Crystal  Space group  Case  Functional  Remark  Defect formation energy [eV]
Hf2 N1 Zr1  Pnna, orthorhombic  neutral interstitial zirconium (Zr_i), 32-atom cell, μ_i = μ_i(pure element)  r2SCAN meta-GGA  -  4.40
La4 Sb2 Sn1  I-42d, tetragonal  neutral tin-on-antimony antisite (Sn_Sb), 28-atom cell, μ_i = μ_i(pure element)  PET-OMAD-S (machine-learned potential)  -  0.71
Al2 C2 Mo3 Nb1  P3m1, trigonal  neutral missing carbon atom (v_C) (next to 6 Mo), 32-atom cell, μ_i = μ_i(pure element)  vdW-DF3-opt1  doubtful: it includes the strain energy of another functional's geometry  0.42
TiNbW2N4  Amm2  neutral W vacancy (site 1 of 2), 24-atom cell, from the pure elements  GGA-PBEsol  -  1.70
Hf2 Sc2 Zr1  R-3m, rhombohedral  neutral zirconium-on-scandium antisite (Zr_Sc), 35-atom cell, μ_i = μ_i(pure element)  r2SCAN meta-GGA  -  -0.08
As3 In6 P2 Sb1  Pmm2, orthorhombic  neutral missing indium atom (v_In) (site 4 of 4), 24-atom cell, μ_i = μ_i(pure element)  PBEsol+D3(BJ)  doubtful: it includes the strain energy of another functional's geometry  2.92
ordered Ga2Se1.5Te1.5  Cm, monoclinic  neutral missing selenium atom (v_Se) (site 2 of 3), 30-atom cell, μ_i = μ_i(pure element)  GGA-PBEsol  -  1.98
Ca1 Ge1 Mg1  P31m, trigonal  neutral missing magnesium atom (v_Mg), 27-atom cell, μ_i = μ_i(pure element)  PET-OMat-S (machine-learned potential)  -  1.35
La3 N6 W2  I4/mmm, tetragonal  neutral missing lanthanum atom (v_La) (9-fold site), 33-atom cell, μ_i = μ_i(pure element)  HSE06 hybrid DFT  doubtful: it includes the strain energy of another functional's geometry  3.42
Hf2 S8 Ta1 Zr1  P2/m, monoclinic  neutral missing sulfur atom (v_S) (site 4 of 4), 24-atom cell, μ_i = μ_i(pure element)  HSE06+D3(BJ)  doubtful: it includes the strain energy of another functional's geometry  3.37
Al3 As2 Ga3 P4  Cm, monoclinic  neutral gallium-on-arsenic antisite (Ga_As) (site 2 of 2), 36-atom cell, μ_i = μ_i(pure element)  SevenNet-0 (machine-learned potential)  -  1.62
Au2 In1 Zr3  P4/mmm, tetragonal  neutral missing indium atom (v_In), 24-atom cell, μ_i = μ_i(pure element)  WC  doubtful: it includes the strain energy of another functional's geometry  3.09